Cl solute atom in the [001]-tilt Σ5 (210) symmetric grain boundary of bcc Mo, 1 solute atom per 0.89 nm² / r²SCAN (remark: not checked against measurements) / segregation energy to the free surface, referenced to a substitutional solute in bulk Mo, most favourable site on either fracture surface (negative favours segregation): -6.83 eV